compound, system, theory, remark, solute-induced increase in specific grain boundary resistance [fΩ m²], RA [fΩ m²], mean electron reflection probability [%], G/A (Landauer) [×10¹⁵ S/m²]
Ag at the Σ3 [1-10] symmetric tilt grain boundary with (111) boundary plane in bcc Mo, "on Mo sites, solute coverage 2.91 atoms/nm²", LAK + Landauer transport, the same calculation in r2SCAN missed its lab check on pure metals' clean boundaries; may not be converged, 0.279, 1.09, 55.8, 0.5136